Computed values

At the HSE06+D3 level, B4C [Cm, no. 8] shows an electronic permittivity of 6.50. According to rev-vdW-DF2, CrOCl [Pmmn, no. 59] has an energy of formation of -1.72 eV per atom. As measured, CrOCl (Pmmn) has a formation enthalpy of -566.47 kJ/mol (298 K). According to PBEsol+DMFT at 600 K, paramagnetic, Bi2Fe4O9 [Pbam] (on the r2SCAN+U structure) has a computed band gap of 2.80 eV. When it is measured, the band gap is 2.1 eV (approximate value). At the vdW-DF-cx level, HfAg [P4/nmm] shows a lattice constant a of 3.397 Å and a lattice constant c of 6.529 Å.